First-principles data

According to HSE06, the Al(Hf)-Si(Hf) associate in baddeleyite-type HfO₂ (charge 0, spin 1/2, about C1 symmetry, nucleus: O with 1 Si at 1.66 Å and 2 Hf at 2.19 to 2.71 Å, 2.13 Å from the atom with the most spin) (remark: a lower, rearranged state exists) has a principal ¹⁷O hyperfine value (smallest in size) of -8.69 MHz, a principal ¹⁷O hyperfine value (middle in size) of -9.95 MHz, a principal ¹⁷O hyperfine value (largest in size) of -190 MHz and a core-polarization part of the isotropic ¹⁷O hyperfine coupling of 51.0 MHz.
At the r²SCAN with a full core hole level, an O atom (neighbours Ga at 1.85 Å (which has 4 O), Ga at 1.87 Å (4 O), In at 2.12 Å (5 O); 2.42 Å from the defect) at an O vacancy (charge +2; the missing O was bonded to 2 In and 1 Ga; nearest metals Ga at 2.1 Å, In at 2.2 Å, In at 2.3 Å, In at 3.2 Å and Zn at 3.3 Å) in amorphous oxide with a metal composition of In:Ga:Zn = 3:1:1 (remark: such values missed their lab check; a learned potential made the glass; includes a lasting rearrangement of the glass) shows a shift of the onset of the O K-edge absorption (relative to the same atom without the defect) of 0.25 eV and a shift of the centroid of the O K-edge absorption (relative to the same atom without the defect) of -0.09 eV.
According to HSE06 ΔSCF on r²SCAN geometries, a Ga atom (with a share of the trapped electrons; neighbours O at 1.88, 1.88 and 1.90 Å; nearest metal In at 2.68 Å; 1.61 Å from the defect) at an O vacancy holding one H (charge -1; as H on metal; the missing O was bonded to 1 In and 2 Ga; nearest metals Ga at 1.6 Å, In at 1.7 Å, Ga at 2.1 Å, In at 3.5 Å and In at 3.6 Å) in amorphous oxide with a metal composition of In:Ga:Zn = 4:1:1 (remark: not checked against measurements; a learned potential made the glass; it may ionize in a larger cell; metals trap two of the electrons, and in HSE06 such forms are almost never as stable as charge +1; without the cell's charged background, about 0.2 eV higher per unit of positive charge) has a core-level Ga 2p binding-energy shift (relative to its element's mean in the defect-free film) of -0.58 eV.
At the HSE06 on r²SCAN geometries level, a Ga atom (bonded to 5 O; 2.76 Å from the defect) at interstitial H (charge +1; as a hydroxyl; nearest metals Ga at 2.3 Å, Zn at 2.4 Å, Zn at 2.5 Å, Ga at 2.7 Å and Ga at 2.8 Å) in amorphous Ga-Zn oxide (Ga:Zn = 1:1) (remark: such values missed their lab check; a learned potential made the glass) shows a quadrupole coupling C_Q of ⁷¹Ga of -20.8 MHz.
At the r²SCAN+rVV10//rev-vdW-DF2 level, the surface reaction ZrF₄* + AlI₂* → AlFI₂* + ZrF₃* on an Al-terminated (110) slab of D0_23 ZrAl₃ (remark: the same calculation in rev-vdW-DF2 missed its lab check) shows an activation barrier from the separately adsorbed reactants of 0.90 eV.
According to r²SCAN+rVV10, the reaction SiH2Cl* → SiH2* + Cl* (decomposition of an adsorbed fragment; the group's Cl moves to a surface Si atom that is three or more bonds from its site, and its Si atom bonds to a surface Si atom that is two bonds from its site) at the two atoms of one dimer (Si-SiH2Cl and Si-Cl) on otherwise clean Si(001)-2×1 with its in-plane lattice constant strained by +3.0% (surface supercell of 2.51 nm²) (remark: this method missed its lab check on barriers; a bare dimer is flat rather than buckled in some state; on this stretched face a flat dimer may be lower; the path was followed in a higher electronic state; the reference surface relaxed to a lower form) has an activation barrier of 0.79 eV.
According to transition-state theory on RPBE with PBEsol's prefactor, a single Pt adatom on Ti(0001) under 3% of biaxial compression (remark: not checked against measurements; probably depends on the cell's size; the clean slab's structure differs between functionals) has a rate per path of hopping in the easiest direction (25 °C) of 2.2e+08 s⁻¹, a rate per path of hopping in the easiest direction (100 °C) of 1.4e+09 s⁻¹, a rate per path of hopping in the easiest direction (250 °C) of 1.1e+10 s⁻¹ and a rate per path of hopping in the easiest direction (400 °C) of 3.5e+10 s⁻¹.
At the r²SCAN level, BP (F4̄3m, #216) (under uniaxial tension along [110], all other stress components relaxed) shows a Young's modulus (at small strain) of 401 GPa.
According to transition-state theory on HSE06-D3(BJ)//r²SCAN+rVV10 with a ωB97M-V cluster correction, the reaction GeCl2(g) → GeCl2* (addition to dangling bonds; the Ge atom bridges the two sites) at two bonded surface atoms (bare Ge and bare Ge) on otherwise H-covered Ge(110) (1.36 nm² cell) (remark: r2SCAN+rVV10 missed its lab check on barriers; a barrierless path may exist; a lower path may exist) has a log10 of the rate of crossing the barrier in s⁻¹ (from the gas at 1 Torr, per free site, 500 °C) of 4.2, a log10 of the rate constant of crossing the barrier in s⁻¹ (from the adsorbed state, 300 °C) of 10.2, a log10 of the rate constant of crossing the barrier in s⁻¹ (from the adsorbed state, 400 °C) of 10.5 and a log10 of the rate constant of crossing the barrier in s⁻¹ (from the adsorbed state, 500 °C) of 10.7.
According to LAK on r²SCAN geometries, an In atom (bonded to 5 O; 2.48 Å from the defect) at interstitial H (charge -1; as a hydroxyl; nearest metals In at 2.5 Å, Zn at 2.7 Å, Zn at 2.7 Å, In at 3.6 Å and Ga at 3.6 Å) in low-density a-InGaZnO₄ model with ρ = 4.75 g·cm⁻³ (remark: such values missed their lab check, which had only other elements; a learned potential made the glass; metals trap two of the electrons, and in HSE06 such forms are almost never as stable as charge +1) has a quadrupole coupling C_Q of ¹¹⁵In of 162 MHz.
According to RPBE//rev-vdW-DF2, RuO₄ on CO/Ru(101̄5) at a precoverage of 8.9 CO/nm² (A = 1.35 nm²) (remark: the same calculation in rev-vdW-DF2 missed its lab check on clean surfaces; the layer rearranges into a higher form than its reference, and a lower one may exist; the search may have missed a lower arrangement of the layer) has an adsorption energy (negative if bound) of -0.93 eV.
At the PBEsol on r²SCAN geometries level, an extra Rh atom in hydrogenated amorphous silicon carbonitride (SiCN:H) with 21% H (charge 0, mean over cells) (remark: not checked against measurements; the glass is a bond-switching model; the guest binds to a flaw of the glass in some cells; a saddle is unconfirmed) shows a barrier to migrate 10 Å from its lowest site of 2.50 eV.